Within ωB97M-V without VV10//ωB97X-D3(BJ), gaseous CoS (name: cobalt monosulfide) (remark: not checked against measurements) is found to have an average static electronic dipole polarizability of 8.91 Å^3.